AlRu [Pm-3m], H atoms dispersed at random in the lattice interstices, defect-to-lattice-site ratio 2.8:100
functional: GGA-PBEsol
smallest nearest-neighbour separation between hydrogen atoms: 2.45 Å
smallest separation between any hydrogen atom and its nearest aluminum neighbour: 1.83 Å
smallest separation between any hydrogen atom and its nearest ruthenium neighbour: 1.67 Å
smallest nearest-neighbour separation between aluminum atoms: 2.83 Å
smallest separation between any aluminum atom and its nearest ruthenium neighbour: 2.51 Å
smallest nearest-neighbour separation between ruthenium atoms: 2.90 Å

TiN [Fm-3m], random substitution of nitrogen by hydrogen, 12.0 defects per 100 lattice sites, i.e. 24% of the N sublattice
functional: GGA-PBEsol
smallest nearest-neighbour separation between hydrogen atoms: 2.90 Å
smallest separation between any hydrogen atom and its nearest nitrogen neighbour: 2.89 Å
smallest separation between any hydrogen atom and its nearest titanium neighbour: 2.00 Å
smallest nearest-neighbour separation between nitrogen atoms: 2.94 Å
smallest separation between any nitrogen atom and its nearest titanium neighbour: 2.01 Å
smallest nearest-neighbour separation between titanium atoms: 2.83 Å

Al [Fm-3m], H atoms dispersed at random in the lattice interstices, defect-to-lattice-site ratio 5.8:100
functional: GGA-PBEsol
smallest nearest-neighbour separation between hydrogen atoms: 2.74 Å
smallest separation between any hydrogen atom and its nearest aluminum neighbour: 1.83 Å
smallest nearest-neighbour separation between aluminum atoms: 2.71 Å

Ti [P6_3/mmc], H atoms dispersed at random in the lattice interstices, defect-to-lattice-site ratio 6.2:100
functional: GGA-PBEsol
smallest nearest-neighbour separation between hydrogen atoms: 2.30 Å
smallest separation between any hydrogen atom and its nearest titanium neighbour: 2.01 Å
smallest nearest-neighbour separation between titanium atoms: 2.77 Å